compound & case & method & remark & result \\
\hline
clean Ta(110) & surface Ta atom (bonded to 10 Ta, and to O of the adsorbate; 0.1 Å above the adsorbate-free surface's top heavy atom; one of 3 alike) beside reacted N2O (split into N2 (on Ta) and O (on Ta)), adsorption density 0.81 nm⁻² & PBEsol ΔSCF on r2SCAN+rVV10 geometries & other products may be lower & core-level Ta 4f7/2 binding energy (from the Fermi level, calibrated to one measured line) 22.26 eV; core-level Ta 4f7/2 binding-energy shift (relative to the substrate's own line) 0.69 eV \\
bare cubic TaN(100), distorted & surface Ta atom (bonded to 5 N, and to N of the adsorbate; 0.4 Å below the adsorbate-free surface's top heavy atom; one of 2 alike) beside intact adsorbed W(NtBu)2(NMe2)2, coverage 0.65 per nm² & RPBE ΔSCF on r2SCAN+rVV10 geometries & its lab check passed, but had no case like this; the thin slab distorts; the surface is metastable, as it has a lower form; the slab is probably too thin, so it may be 0.4 eV off; its calibration, in a metal, may not carry over; at best metastable, as a reacted form is lower; a bond of the surface opens & core-level Ta 4f7/2 binding energy (from the Fermi level, calibrated to one measured line) 23.73 eV \\